Compound, System, Theory, Remark, Result
CH2CHCH2-precovered Ir(211) (1.8 CH2CHCH2 per nm²) with adsorbed O3, slab cell with a surface area of 1.09 nm², rev-vdW-DF2, "this method missed its lab check on clean surfaces; a stray imaginary mode, so a lower structure may lie near; an adsorbed state may be short-lived; it may split as it lands", ΔE_ads (negative for stable adsorption) -3.61 eV
reaction Al(CH3)3* → Al(CH3)2* + CH3* on Al-terminated RuAl(100) precovered with 1.9 PF3 per nm², slab cell with a surface area of 1.07 nm², optB88-vdW//rev-vdW-DF2, this method puts whole depositions too far uphill; an adsorbed state may be short-lived, reaction energy with each species adsorbed separately 0.31 eV
O-site F dopant in amorphous InGaZnO (In/Ga/Zn = 1/4/1), "at an O site with original Ga–O bond lengths of 1.81, 1.93 and 1.94 Å", HISS, "a learned potential made the glass; not checked against measurements; one site in one model; one of its charges may have a lower form; the ion has left its site, so it's more like an interstitial near a neutral vacancy", transition level (+/-) below E_c -0.17 eV
amorphous SiO2 with 4.1 OH per nm², "B atom (in BHO; bonded to O, and to 2 O of the surface) of the adsorbed product of the step O-H* + O-B(OH)2* → (O)2B(OH)* + H2O (earlier: BCl3 binds at O-H and loses Cl as HCl, then H2O replaces the grafted group's Cl with OH, releasing HCl (twice)), coverage 0.69 per nm²", r2SCAN on r2SCAN+rVV10 geometries, "one small patch, and a learned potential made the glass; the surface is metastable, as it has a lower form; the product may have lower forms", "ground-state Bader charge of B 2.38 e; Bader charge of B with the core hole (hole charge included) 2.14 e; ΔN_Bader of the adsorbate (core-hole state minus ground state, overestimates charge transfer) 0.84"
reaction Ti(N(CH3)2)3(Cp)* → Ti(N(CH3)2)2(Cp)* + N(CH3)2* on Si-terminated C54-TiSi2(111) precovered with 13.2 H per nm², slab cell with a surface area of 1.82 nm², harmonic transition-state theory on optB88-vdW//rev-vdW-DF2, "the same calculation in rev-vdW-DF2 missed its lab check on clean surfaces' barriers; the surface itself rearranges; counts from the reactant's rearranged layer; the top may be too high, as its layer is in a higher form than the reactant's; the search may have missed a lower arrangement of the layer; may include a further rebuilding of the surface; may be too fast, as any rise to the separated fragments isn't counted", "log₁₀ of the reaction probability per gas-surface collision at 300 °C, without blocking by the layer -11.4"
anion-substituted WZ Al0.75Sc0.25N ([As] = 8.33% of anions), "zero external stress, single Al36Sc12N44As4 SQS cell, lowest-lying free (unconstrained) switching path found, 48-f.u. cell", r2SCAN, not checked against measurements, polarization switching barrier 71.3 meV per formula unit
anatase TiO2 co-doped with 1 Dy substituting for Ti and 1 interstitial H per 16 formula units, "lowest-energy configuration found, zero stress, space group Pm, axes of the ideal anatase cell with a ≤ b", PBEsol on r2SCAN+rVV10 geometries, not checked against measurements, "mean Born effective charge Z*_aa of O -3.07 e; avg. O Born effective charge (BEC, bb component) -3.14 e; average dynamical effective charge of oxygen in the c direction -2.76 e; mean Born effective charge Z*_aa of H 0.49 e; avg. H Born effective charge (BEC, bb component) 0.64 e; average dynamical effective charge of hydrogen in the c direction 0.39 e"
isolated Mo adatom on Ti(0001) at an A step (square microfacet), -, PBEsol, "the adatom is metastable, as it's lower once it enters or rearranges the surface", "first-neighbour Ti distance at the step foot 2.42 Å; Hirshfeld spin moment, absolute value, at the step's foot 0.00 μB"
amorphous In-Ga-Zn oxide (In:Ga:Zn = 3:1:1), "O atom (bonded to 3 In and 1 Ga at 2.05 to 2.28 Å), defect-free, quenched sample 7", HSE06 on r2SCAN geometries, such values missed their lab check; a learned potential made the glass, ¹⁷O quadrupolar coupling constant C_Q -2.08 MHz
Fe(C11H18NS)(C5H5)(s), "type: molecular crystal, space group: P21/c, Z (primitive): 4, model: ordered (actual crystal disordered)", PBE0-D4//rev-vdW-DF2, the same calculation in rev-vdW-DF2 missed its lab check on differences between like compounds, "electronic sublimation energy (no vibrational corrections) 103.4 kJ mol⁻¹; subl. enthalpy (298 K, ΔE_static − 2RT approximation) 98.4 kJ mol⁻¹; D4 dispersion correction to the static sublimation energy 117.3 kJ mol⁻¹"
aqueous cleavage of the Ti-N bond of Ti(OOH)(OH)2-NHTi(OH)3 (a cluster model of titanium nitride in peroxide) by HO2⁻ (keeping its O-O bond), "3 extra explicit H2O, [etchant] = 1 M, incoming ligand coordinates to the metal first", PBE0-D3(BJ)/SMD//B3LYP-D4, "this method missed its lab check; includes the metal's uptake of water; the metal may hold too few waters; forms with a further bridge, which can be much lower, were left out", "Gibbs energy change ΔG for forming the prereaction complex from the separated reactants at 25 °C -51.8 kJ mol⁻¹; Gibbs free energy of the first intermediate (bond intact, new non-water ligand on the metal) relative to the separated reactants at 25 °C -22.6 kJ mol⁻¹; ΔG(separated reactants → TS2) at 25 °C (H transfer) -23.9 kJ mol⁻¹; relative free energy of the bond-intact second intermediate bearing a new non-aqua ligand on the metal (25 °C, sum of isolated reactants set to zero) -66.4 kJ mol⁻¹; relative Gibbs energy of IM3 (bond unbroken, new non-aqua ligand on the metal center, separated reactants = 0, 25 °C) -49.2 kJ mol⁻¹; ΔG(TS3, H transfer) vs. separated reactants at 25 °C -53.5 kJ mol⁻¹"
p(2×2)-O on Ru(0001) at a quarter monolayer in hcp hollows, "band of the umbrella of CH3 bonded to Si (3 modes per cell) at the reacting site after the step SiMe3(NMe2) → SiMe3* + NMe2*, 1.0 nm² per periodic cell", PBEsol, not checked against measurements; the product may have lower forms, "infrared intensity I_⊥ (per cell, field perpendicular to the surface plane) 6.5 km/mol"
"MoBr3/Mo3Si(110) (Si-terminated, Si precoverage 17.7 nm⁻²)", slab cell with a surface area of 1.35 nm², rev-vdW-DF2, this method missed its lab check on clean surfaces; the surface itself rearranges; an adsorbed state may be short-lived; the search may have missed a lower arrangement of the layer, ΔE_ads (negative for stable adsorption) -4.37 eV; weakening of adsorption relative to the clean surface (positive if weaker) 0.26 eV
GaAlAs2 (P-4m2) with Zn on 3.12% of the Al sites (3.4×10²⁰ cm⁻³), "ordered alloy, periodic array of neutral dopants, at the undoped r2SCAN lattice, no spin-orbit coupling", LAK on r2SCAN geometries, not checked against measurements, "E_VBM − E_F (pristine host, rigid bands, equal hole concentration) 0.120 eV; N(E_F) of the undoped host with rigid bands at the same hole concentration 4.6e+21 per eV per cm³"
monoclinic zirconium(IV) oxide, "Al–Al complex (Al_Zr–Al_Zr), charge -1, spin 1/2, about C1 symmetry, nucleus: Zr with 7 O at 2.09 to 2.25 Å, 3.42 Å from the atom with the most spin", DD-PBE0 on HSE06 geometries, this charge is never the stable one, site spin magnetisation (Voronoi-cell integration) -0.003 electrons
ZnO (zinc monoxide), "In–vacancy complex (In_Zn–V_Zn), μ_tot(q = +1) = 2 μB, μ_tot(q = 0) = 1 μB", DD-r2SCAN, such values missed their lab check, "classical (Franck-Condon) emission energy for radiative electron capture at charge +1 1.42 eV; vertical defect-to-conduction-band transition energy, initial charge 0 3.19 eV; vertical emission energy for radiative capture of a hole by the defect in charge state 0 0.16 eV; vertical hole photoionization energy of the defect in charge state +1 1.92 eV"